DFT results

Au10ZnAg [C2/m]
functional: DFT-LDA
remark: doubtful: it includes the strain energy of another functional's geometry
energy of mixing from Au5Ag and Au5Zn in the Cmmm structure: -3.173 meV/atom